Computed values

Calculations on a substitutional Ti impurity at the Al site complexed with a substitutional Si impurity at the Al site (TiAl–SiAl) in w-AlN (charge +1, spin 1/2, about C1 symmetry, nucleus: N with 3 Al at 1.87 to 1.88 Å and 1 Ti at 2.06 Å, 2.06 Å from the atom with the most spin) with PBEsol on HSE06 geometries yield a ¹⁴N isotropic hyperfine coupling constant of -3.23 MHz, a nitrogen-14 anisotropic hyperfine parameter (A∥ − a)/2 of 1.29 MHz, a ¹⁴N nuclear quadrupole coupling constant of 0.39 MHz and a ∫(ρ↑ − ρ↓) dV over the atom's Voronoi cell of 0.032 electrons.